Within transition-state theory on r²SCAN+rVV10 (no better than guessing on published processes), the initial uptake of bis(ethylcyclopentadienyl)ruthenium after the inhibitor 3-hexyne (100 Pa; a layer with a one-molecule gap in each cell wherever it stays) on bare Ru(0001) versus amorphous Al2O3 with 7.2 OH per nm² (precursor at 10 Pa) (remark: this method missed its lab check on sticking probabilities; first steps on ideal surfaces, not a film's selectivity; one patch of a glass that a learned potential made; the slab has a lower form; this approach missed its lab check on selectivity; uptake on Ru(0001) is rough) is found to have a log10 of the Ru(0001)/Al2O3 uptake rate ratio at 150 °C of 13.3, a log10 of the Ru(0001)/Al2O3 uptake rate ratio at 250 °C of 10.8 and a log10 of the Ru(0001)/Al2O3 uptake rate ratio at 350 °C of 9.3.